Simulation summary

| crystal | space group | system | functional | result |
|---|---|---|---|---|
| trigonal NbWSe4 | P-3m1 | - | rev-vdW-DF2 | density 7.703 g/cm³; mean distance to the nearest neighbour 2.576 Å; lattice constant a 3.374 Å; lattice constant c 25.92 Å; mean distance from the Se site to its 3 nearest neighbours 2.576 Å |
| hexagonal FeCo9 | P-6m2 | +3% uniaxial strain along [1-100] | DFT-PBE | lattice constant a 2.538 Å; lattice constant c 20.19 Å; density 8.834 g/cm³; mean distance to the nearest neighbour 2.457 Å; shortest distance from Co to its first shell of neighbours 2.455 Å; longest distance from Co to its first shell of neighbours 2.567 Å |
| Pb2SSe | Pmm2 | - | DFT-PBE | lattice constant a 4.323 Å; lattice constant b 6.114 Å; lattice constant c 4.356 Å; density 7.579 g/cm³; mean distance to the nearest neighbour 2.980 Å; shortest distance from S to its first shell of neighbours 2.922 Å |
| stannite-type Cu2FeGeSe4 | - | - | SevenNet-l3i5 (machine-learned potential) | volume 22.2 Å³ per atom |
| Ag2FCl | P4/mmm | - | DFT (LDA) | volume 16.5 Å³ per atom |
| Nd3CoB4 | Immm | - | DFT-PBE | volume 16.8 Å³ per atom |
| monoclinic ordered IrNiSi0.5Ge1.5 | Pm | - | DFT-r2SCAN | density of states within about 0.2 eV of the Fermi level 0.295 states/eV per atom |
| rhombohedral ordered LiTa0.5Nb0.5O3 | R-3 | - | DFT-PBE | hole mass (harmonic mean over directions) 1.758 m_e |